HSE06 ΔSCF on r²SCAN+rVV10 geometries run on hydroxylated α-cristobalite SiO2(101) (single silanols, 4.9 OH/nm²), Si atom (in a molecule with no bond to the surface; bonded to O and 3 C) of intact adsorbed SiMe3(OEt), adsorbate coverage of 0.61 per nm² (remark: not checked against measurements) finished: core-level Si 2p3/2 binding-energy shift (relative to Si bonded to O and 3 C in gaseous SiMe3(OEt)) = 0.16 eV